Computed values

Crystal  Case  Theory  Remark  Result
amorphous InGaZnO4 (cooled at 270 K/ps)  O atom (bonded to 1 In, 1 Ga and 1 Zn; 3.34 Å from the defect) at an O vacancy (charge 0; the missing O was bonded to 2 In and 1 Ga; nearest metals Ga at 1.7 Å, In at 2.0 Å, In at 2.5 Å, Zn at 2.9 Å and In at 3.0 Å)  HSE06 on r2SCAN geometries  such values missed their lab check; a learned potential made the glass  nuclear quadrupole coupling constant C_Q of ¹⁷O 4.40 MHz
interstitial H in non-crystalline Ga2O3  average over sites  HSE06 (relaxed in HSE06)  a learned potential made the glass; not checked against measurements  minimum one-hop energy barrier, proton to another O atom, q = +1 0.68 eV; E_a,min of the single hop from H on metal to hydroxyl, q = -1 1.39 eV